[r²SCAN+D3(BJ)-ATM] C18H10Cl2O2Te2 in No. 2: V/N = 12.2 Å3/atom
[TPSS] ZrIrGa5 in No. 123, ε_biax = +2% in the (001) plane: electronic density of states near the Fermi level (within about 0.2 eV) = 0.422 states/eV per atom
[DFT (PBEsol)] CsLiZrF6 in No. 149, ε_biax = +1.5% in the (0001) plane: calculated direct band gap = 6.983 eV
[rigid-ion Morse (force field)] CaIrO3-type MgGeO3, ε_biax = -1% in the (100) plane: total energy per atom referenced to zero strain = 2.511 meV atom⁻¹, mean biaxial stress (tension positive) = -4.361 GPa
[DFT-LDA] Hf2SSe3, free-standing 2D crystal: ionization potential (IP) = 5.88 eV
[DFT (r2SCAN)] NaCl-type ZnS: vL (polycrystal) = 5.850 km/s, aggregate shear-wave velocity VS = 3.296 km/s, ΘD (elastic) = 431.4 K [measured: ZnS (sphalerite, F-43m): longitudinal speed of sound 5.38 km/s (isotropic polycrystalline average), transverse speed of sound 2.56 km/s (mean value for mineral); ZnS (zinc blende, F-43m): Debye temperature 329 K (from elastic constants)]
[DFT (r2SCAN)] Cd4SeSPo2 in Aem2: V/N = 32.2 Å3/atom
[DFT (PBEsol)] WMoS3Se, free-standing 2D crystal, εyy = +2%, other strain components zero, y in-plane and ⊥ shortest lattice vector (remark: doubtful): ionization potential (IP) = 5.92 eV
[DFT (r2SCAN)] Ti4Mn3Rh in P4/mmm, -3% uniaxial strain along [110]: mean lateral strain ε_lat = 1.084 %
[DFT (PBEsol)] TiAl3-type TaPd3, +2.4% strain applied along the [100] axis: electronic density of states near the Fermi level (within about 0.2 eV) = 0.368 states/eV per atom, average Fermi velocity = 5.190 10⁵ m/s, total energy per atom referenced to zero strain = 4.492 meV atom⁻¹, σ (uniaxial, tension positive) = 4.129 GPa
[PET-MAD-S 1.6 (machine-learned potential)] CdAl8 in No. 139: formation energy per atom = 0.06 eV atom⁻¹
[r²SCAN+SOC] La4GePTe2 in No. 74, ordering with Imma symmetry, 62% of pairs unlike: electronic density of states near the Fermi level (within about 0.4 eV) = 0.358 states/eV per atom